Computed values

According to BEEF-vdW on rev-vdW-DF2 geometries, an ordered monolayer of the carboxylic acid C7H6O2 (R-COOH → RCOO* + H*, R = phenyl, H* on a surface anion) on bare tetragonal SrTiO3(001), TiO2-ended (3.3 molecules per nm², 1 per cell) (remark: not checked against measurements) has a reaction energy per molecule relative to the uncoated surface and gas-phase molecules (negative = favorable) of -2.12 eV. At the r²SCAN+rVV10 on rev-vdW-DF2 geometries level, an ordered monolayer of the alkyne C6H10 (R-C≡CH → RCC* + ½ H2, R = butyl) on clean silver (111) surface (Γ = 4.63 molecules nm⁻², 1/cell) (remark: not checked against measurements) shows a reaction energy per molecule relative to the uncoated surface and gas-phase molecules (negative = favorable) of -0.49 eV and a bare-substrate work function of 4.53 eV. At the r²SCAN+rVV10 on rev-vdW-DF2 geometries level, an ordered monolayer of the thiol C8H18S (R-SH → RS* + H*, R = octyl, H* on a surface anion) on bare α-Al2O3(1-102) slab (Γ = 4.11 molecules nm⁻², 1/cell) (remark: not checked against measurements) shows a reaction energy per molecule relative to the uncoated surface and gas-phase molecules (negative = favorable) of -2.20 eV. According to rev-vdW-DF2, an ordered monolayer of the carboxylic acid C12H22O2 (R-COOH → RCOO* + H*, R = undec-10-enyl, H* on a surface anion) on pristine anatase TiO2(101) (Γ = 2.58 molecules nm⁻², 1/cell) (remark: not checked against measurements) has a reaction energy per molecule relative to the uncoated surface and gas-phase molecules (negative = favorable) of -2.00 eV and a SAM formation energy per area vs the unfunctionalized surface and gas-phase precursor (favorable when negative) of -5.2 eV/nm².